First-principles data

* splitting of AlH<sub>2</sub>(CH<sub>3</sub>)* into AlH<sub>2</sub>* and CH<sub>3</sub>* on Al-terminated γ-TiAl(110): harmonic transition-state theory on optB88-vdW//rev-vdW-DF2 (remark: the same calculation in rev-vdW-DF2 missed its lab check on barriers) log10 k<sub>fwd</sub> (s⁻¹) at 200 °C 2.7, log10 k<sub>fwd</sub> (s⁻¹) at 300 °C 4.4, log10 k<sub>fwd</sub> (s⁻¹) at 400 °C 5.5, log10 of the reverse reaction rate per site in s⁻¹ at unit coverages and 300 °C 8.1, log10 γ at 300 °C, γ = reaction probability per gas-surface collision 0.0
* α-cristobalite SiO2(101) with 4.9 single silanols per nm², reaction O-InMe2* + O3 → O-InMe(CH2-OOOH)* (oxidant's insertion; following O-H* + InMe3 → O-InMe2* + CH4; the grafted In is bonded to one O and one OH of the surface), 1.63 nm² cell: RPBE//r²SCAN+rVV10 (remark: not checked against measurements) energy of reaction, from isolated reactants to product -1.27 eV, energy of reaction from isolated reactants to product, at the best site identified -1.43 eV
* alpha-As<sub>2</sub>Te<sub>3</sub> (C2/m), Mg substitutional on As, 4i Wyckoff site, 6 Te neighbours, mean distance 2.88 Å: DD-RSH-CAM + a hydrogenic model with r²SCAN's band mass (remark: spin-orbit coupling matters here, and is left out; this method missed its lab check) ε(0/−1) − E<sub>v</sub> 0.00 eV, E<sub>c</sub> − ε(0/−1) 0.60 eV
* CCHCH(O)CH<sub>2</sub>CC(ads) → CCCH<sub>2</sub>CH(O)CC(ads) + H(ads) on the W(110) surface: harmonic transition-state theory on optB88-vdW//rev-vdW-DF2 (remark: the same calculation in rev-vdW-DF2 missed its lab check on barriers) log10 k<sub>fwd</sub> (s⁻¹) at 200 °C 4.9, log10 k<sub>fwd</sub> (s⁻¹) at 300 °C 6.4, log10 k<sub>fwd</sub> (s⁻¹) at 400 °C 7.5, log10 of the reverse reaction rate per site in s⁻¹ at unit coverages and 300 °C 4.5
* single gas-phase pair of neutral Mn and Cs atoms, lowest-energy electronic solution found: scalar-relativistic r²SCAN HOMO level at 0.3 Å separation -4.00 eV, HOMO level at 0.35 Å separation -3.57 eV, HOMO level at 0.4 Å separation -5.83 eV, HOMO level at 0.45 Å separation -6.13 eV, HOMO level at 0.5 Å separation -5.99 eV, HOMO level at 0.6 Å separation -5.59 eV
* otherwise H-covered Si(001)-2×1, band of the Ge-Si stretch of SiH2 bonded to Cl and Ge (one mode per cell) at the reacting site after the step SiH2Cl2(g) → SiH2Cl* + Cl* (at neighbouring atoms of two dimers in one row (bare Ge and bare Ge)), 2.4 nm² cell: GGA-PBEsol (remark: not checked against measurements; the product may have lower forms) integrated IR absorption intensity per cell, polarised along the surface normal 0.0 km/mol
* baddeleyite-type HfO<sub>2</sub>, N substitutional on O paired with an In substitutional on Hf, charge +4, at a 3-fold site of O, C1 symmetry, local vibrational mode: the 2nd highest of 3, mainly a stretch of O-N: r²SCAN (remark: its lab check passed, but had no case like this; the structure may be metastable in r2SCAN) harmonic ¹⁴N → ¹⁵N isotope shift for the defect N atom -24.9 cm⁻¹, Δω<sub>harm</sub> (¹⁶O → ¹⁸O at an O site 1.29 Å from the defect N) -21.8 cm⁻¹
* M-phase (P21/c) ZrO<sub>2</sub> (111) film with 5 layers of metal ions and vacuum on both sides, ε<sub>∥</sub> = +3% (biaxial), no surface passivation: r²SCAN+rVV10 (remark: not checked against measurements; the k-mesh can miss a band edge) E<sub>vac</sub> − E<sub>VBM</sub> averaged over both surfaces 7.02 eV, electron affinity averaged over both surfaces 2.83 eV, calculated VBM–CBM gap (counting any surface states) 4.19 eV
* bare Mo(110) surface, reaction MoO2(acac)2 → C10H13MoO6* + H* (by C-H scission; MoO2(acac)2 = bis(acetylacetonato)dioxomolybdenum) at a full inhibitor layer of acetic acid (bound by AcOH → C2H3O* + O* + ½ H2; 3.9 per nm²), 1.54 nm² surface unit cell, gas-phase pressure of 10 Pa: transition-state theory on rev-vdW-DF2//r²SCAN+rVV10 (remark: not checked against measurements; assumes that the H is carried off; with estimated vibrations) base-10 logarithm of the per-site net rate in s⁻¹ at 150 °C, assuming no competing reactions -24.5, base-10 logarithm of the per-site net rate in s⁻¹ at 250 °C, assuming no competing reactions -17.3, base-10 logarithm of the per-site net rate in s⁻¹ at 350 °C, assuming no competing reactions -12.4
* electron-attachment-induced fragmentation of vapor-phase NiPr into (CH<sub>3</sub>)<sub>2</sub>CN⁻ and neutral H, parent molecule: isopropylnitrene: ωB97M-V//ωB97X-D3(BJ) (remark: not checked against measurements) thermodynamic threshold energy at 0 K 0.69 eV
* Al-terminated Os2Al3-type Os2Al3(001) with a flat, clean surface, cut with its top layer 1.26 Å above the next (Os) layer, primitive surface cell: LAK + Boltzmann transport (remark: the same calculation in r2SCAN missed its lab check on pure metals) drift-momentum loss fraction 1 − p on electron scattering (specular = 0) 0.008, surface-scattering contribution to the resistivity–thickness product per surface, thick-film limit 0.09 μΩ cm nm, fraction of drift momentum lost in electron scattering, 1 - p, before relaxation (0 if specular) 0.003, surface-scattering contribution to the resistivity–thickness product per surface, thick-film limit, for fully diffuse scattering (p = 0) 11.24 μΩ cm nm
* H⁻ formation from gaseous WHF<sub>2</sub> by electron-induced ion-pair dissociation, leaving WF<sub>2</sub>⁺: PBE0-D3(BJ)//ωB97X-D3(BJ) (remark: not checked against measurements; a ground state's spin is unsure) thermodynamic threshold energy at 0 K 10.49 eV
* clean (100)-oriented TiN surface, HfCl4 adsorbed on a full inhibitor layer of ethanol (bound by EtOH → C2H5O* + ½ H2; 6.7 per nm²), less one molecule per cell,, 1.78 nm² surface unit cell, gas-phase pressure of 10 Pa: transition-state theory on rev-vdW-DF2//r²SCAN+rVV10 (remark: not checked against measurements; it binds more strongly between the inhibitors; with estimated vibrations) log10 of the equilibrium fractional coverage of the molecular (non-dissociated) precursor state at 250 °C, ignoring its reactions -9.1
* gaseous SiH3O⁺, singlet, rearranged, cation of: siloxy radical: ωB97X-D3(BJ) distance between the closest pair of silicon and hydrogen atoms 1.462 Å, Si–O separation 1.568 Å
* cubic Pt (Fm-3m), S atom adsorption on the (111) surface, S in an hcp hollow at the {100}-microfaceted (A) step of unreconstructed (557), coordinated to 2 step-edge Pt and 1 terrace Pt, terrace width 13.6 Å, S spacing 8.3 Å along the step: RPBE on rescaled PBEsol geometries (remark: not checked against measurements) ΔE vs. lowest-energy terrace site -0.15 eV
* P21/c Hf<sub>0.5</sub>Zr<sub>0.5</sub>O<sub>2</sub> with 37.5% of the cations replaced by Ti, relaxed lattice parameters and positions (zero stress), one Ti<sub>12</sub>Hf<sub>10</sub>Zr<sub>10</sub>O<sub>64</sub> SQS, no configurational averaging: HSE average clamped static dielectric constant 23.5, smallest principal value of ε<sub>r</sub>^S (static) 17.7, median principal value of the static relative permittivity tensor, constant strain 23.5, ε<sub>max</sub>^S (static, largest principal value) 29.4
* amorphous In2O3, O atom (neighbours In at 2.07 Å (which has 4 O), In at 2.13 Å (4 O), In at 2.26 Å (5 O), In at 2.29 Å (5 O); 3.95 Å from the defect) at an O vacancy (charge +2; the missing O was bonded to 4 In; nearest metals In at 2.2 Å, In at 2.3 Å, In at 2.3 Å, In at 2.7 Å and In at 3.6 Å), 1 eV broadening, energy scale calibrated to ZnO's measured peak: r²SCAN with half a core hole (remark: not checked against measurements; a learned potential made the glass; includes a lasting rearrangement of the glass) X-ray absorption cross-section σ at O K-edge peak 1 of 2 1.29 Mb, X-ray absorption cross-section σ at the 2nd of 2 O K-edge peaks 0.98 Mb
* amorphous oxide of In and Zn in the atomic ratio 1:3, In atom (with a share of the trapped electrons; neighbours O at 2.20, 2.21, 2.32 and 2.32 Å; nearest metal Zn at 2.87 Å; 1.9 Å from the defect) at an O vacancy (charge 0; the missing O was bonded to 1 In and 3 Zn; nearest metals Zn at 1.7 Å, In at 1.9 Å, Zn at 1.9 Å, Zn at 2.2 Å and Zn at 3.0 Å): HSE06 on r²SCAN geometries (remark: such values missed their lab check, which had only other elements; a learned potential made the glass; it may ionize in a larger cell) ¹¹⁵In quadrupole coupling C_Q (eQV_zz/h) -234 MHz, quadrupolar asymmetry 0.76
* gaseous Hf(SH)⁺, cation of: (sulfanyl)hafnium: ωB97M-V//ωB97X-D3(BJ) (remark: spin-contaminated) spin multiplicity of the lowest electronic state 1
* substitutional B on one Si site 1.9 Å below the Si-terminated PtSi(011) surface, axis convention b < a < c: BEEF-vdW on rescaled rev-vdW-DF2 geometries (remark: the same calculation in rev-vdW-DF2 missed its lab check on pure metals) reaction energy of B-for-Si substitution by BH<sub>3</sub> gas, with 3/2 H<sub>2</sub>(g) and solid Si as by-products 0.39 eV, seg. energy (ref. like site at depth 5.1 Å, negative favors this site) -0.10 eV
* amorphous In-Ga-Zn oxide (In:Ga:Zn = 1:3:6), O atom (neighbours Zn at 1.86 Å (which has 3 O), Ga at 1.90 Å (4 O), Zn at 1.99 Å (4 O), Zn at 2.07 Å (3 O); 2.73 Å from the defect) at an O vacancy holding one H (charge +1; as H on metal; the missing O was bonded to 1 Ga and 2 Zn; nearest metals Ga at 1.8 Å, Zn at 1.9 Å, Zn at 2.3 Å, Zn at 2.6 Å and Ga at 3.3 Å): r²SCAN ΔSCF (remark: not checked against measurements; a learned potential made the glass; without the cell's charged background, about 0.2 eV higher per unit of positive charge) core-electron binding energy shift ΔCEBE of O 1s from the O mean in the defect-free film 0.89 eV
* the reaction Si2Cl6* → SiCl2SiCl3* + Cl* on Co/Si-terminated CoSi(100): rev-vdW-DF2 (remark: this method missed its lab check) activation energy from the adsorbed reactant 0.16 eV, transition-state energy referenced to the vapour-phase reactant -1.58 eV
* gaseous GeOI, name: iodooxogermanium: ωB97M-V//ωB97X-D3(BJ) energy of the optimised anion relative to the vertically formed anion -0.52 eV
* N_O defect in a-In-Ga-Zn-O with a cation ratio of In:Ga:Zn = 1:3:2, where the host O had one 1.89 Å bond to Ga and three bonds to Zn of 1.99, 1.99 and 2.00 Å: DD-PBE0 (remark: a learned potential made the glass; not checked against measurements, and a related check on crystals missed; a single hole may be bound too weakly; one site in one model) correlation energy U -0.54 eV